Computed values

According to r2SCAN+rVV10, a single Si adatom on clean TiN(100) has a d<sub>TS</sub>(ad–N), shortest, lowest-barrier hop of 2.05 Å, a saddle-point height over the outermost atom of the clean surface, lowest-energy hopping path of 1.59 Å, a net atomic charge from Bader analysis at the saddle of the easiest hop of 0.47 e and an absolute value of the Hirshfeld-projected spin moment on the adatom, easiest-hop TS of 0.00 Bohr magnetons.
At the r2SCAN+rVV10 level, a single Ti adatom on clean AlN(10-10) (remark: the adatom is metastable, as it's lower once it enters or rearranges the surface) shows a d<sub>min</sub>(adatom–N) at the lowest-energy adsorption site of 2.02 Å, an adsorption height at the most stable site, measured from the clean surface's topmost atom of 1.49 Å, a Bader partial charge at the energetically preferred site of 0.84 e and an abs(m<sub>s</sub>) of the adatom from Hirshfeld partitioning, lowest-energy adsorption site of 1.33 Bohr magnetons.
At the r2SCAN+rVV10 level, Mn/β-Si<sub>3</sub>N<sub>4</sub>(0001) (single adatom, clean surface) (remark: the surface is metastable, as it has a lower form) shows a d<sub>min</sub>(adatom–N) at the lowest-energy adsorption site of 2.04 Å, an adsorption height at the most stable site, measured from the clean surface's topmost atom of 0.17 Å, a Bader partial charge at the energetically preferred site of 1.22 e and an abs(m<sub>s</sub>) of the adatom from Hirshfeld partitioning, lowest-energy adsorption site of 4.14 Bohr magnetons.